DFT results

Within PBEsol+DMFT, Mo3Pt3Co2 (Pmm2) (+4.5% shear strain between [001] and [100]) is found to have a largest lasting magnetic moment of any d shell in the paramagnetic regime of 0.764 Bohr magnetons, a largest equal-time local magnetic moment of any d shell of 1.778 Bohr magnetons and an effective mass enhancement of 1.731. Within PBEsol+DMFT, Fe3Ir (P4/mmm) (+3.6% biaxial strain in the (001) plane) is found to have a largest lasting magnetic moment of any d shell in the paramagnetic regime of 2.299 Bohr magnetons and a largest equal-time local magnetic moment of any d shell of 2.643 Bohr magnetons. Mn2PbF6 (P-31m) was studied in PBEsol+DMFT, where its largest lasting magnetic moment of any d shell in the paramagnetic regime equals 4.914 Bohr magnetons and its largest equal-time local magnetic moment of any d shell equals 4.923 Bohr magnetons. manganese mononitride (MnN) (I4/mmm) (biaxially strained by +2% in the (001) plane) was studied in PBEsol+DMFT, where its largest lasting magnetic moment of any d shell in the paramagnetic regime equals 3.533 Bohr magnetons and its largest equal-time local magnetic moment of any d shell equals 3.738 Bohr magnetons. Within PBEsol+DMFT, AlNi2Cu5 (C2/m) is found to have a largest lasting magnetic moment of any d shell in the paramagnetic regime of 0.065 Bohr magnetons, a largest equal-time local magnetic moment of any d shell of 0.945 Bohr magnetons and an effective mass enhancement of 1.221. InAu3Ni (I4mm) (P = 10 GPa) was studied in PBEsol+DMFT, where its largest lasting magnetic moment of any d shell in the paramagnetic regime equals 0.244 Bohr magnetons, its largest equal-time local magnetic moment of any d shell equals 0.990 Bohr magnetons and its effective mass enhancement equals 1.598. Hf5Ti3Mo6 (Pm) was studied in PBEsol+DMFT, where its largest lasting magnetic moment of any d shell in the paramagnetic regime equals 0.305 Bohr magnetons, its largest equal-time local magnetic moment of any d shell equals 1.790 Bohr magnetons and its effective mass enhancement equals 1.121. Within PBEsol+DMFT, NbGe (Immm) (under uniaxial strain of -1.5% in the [100] direction) is found to have a largest lasting magnetic moment of any d shell in the paramagnetic regime of 0.043 Bohr magnetons, a largest equal-time local magnetic moment of any d shell of 1.741 Bohr magnetons and an effective mass enhancement of 1.104. Within PBEsol+DMFT, NiPtSr2O6 (R-3) (biaxially strained by -1.5% in the (11-20) plane) is found to have a largest lasting magnetic moment of any d shell in the paramagnetic regime of 0.217 Bohr magnetons and a largest equal-time local magnetic moment of any d shell of 1.273 Bohr magnetons. GaZnNi4N2 (P-6m2) was studied in PBEsol+DMFT, where its largest lasting magnetic moment of any d shell in the paramagnetic regime equals 0.168 Bohr magnetons, its largest equal-time local magnetic moment of any d shell equals 1.120 Bohr magnetons and its effective mass enhancement equals 1.379. VRhCo4S8 (R3m) was studied in PBEsol+DMFT, where its largest lasting magnetic moment of any d shell in the paramagnetic regime equals 0.816 Bohr magnetons, its largest equal-time local magnetic moment of any d shell equals 1.797 Bohr magnetons and its effective mass enhancement equals 1.536. Ni4CoMn3 (P4/mmm) (biaxially strained by +1.5% in the (001) plane) was studied in PBEsol+DMFT, where its largest lasting magnetic moment of any d shell in the paramagnetic regime equals 2.649 Bohr magnetons and its largest equal-time local magnetic moment of any d shell equals 3.076 Bohr magnetons. MnLiRb2H6 (P-3m1) was studied in PBEsol+DMFT, where its largest lasting magnetic moment of any d shell in the paramagnetic regime equals 2.233 Bohr magnetons and its largest equal-time local magnetic moment of any d shell equals 2.510 Bohr magnetons. Mn3Sb (Cmcm) was studied in PBEsol+DMFT, where its largest lasting magnetic moment of any d shell in the paramagnetic regime equals 3.724 Bohr magnetons and its largest equal-time local magnetic moment of any d shell equals 3.825 Bohr magnetons. Within PBEsol+DMFT, TiV3W8 (P-4m2) is found to have a largest lasting magnetic moment of any d shell in the paramagnetic regime of 0.792 Bohr magnetons, a largest equal-time local magnetic moment of any d shell of 2.071 Bohr magnetons and an effective mass enhancement of 1.354. LiVIrAl (F-43m) (on the lattice of LiTaIrAl) was studied in PBEsol+DMFT, where its largest lasting magnetic moment of any d shell in the paramagnetic regime equals 0.153 Bohr magnetons, its largest equal-time local magnetic moment of any d shell equals 1.944 Bohr magnetons and its effective mass enhancement equals 1.239.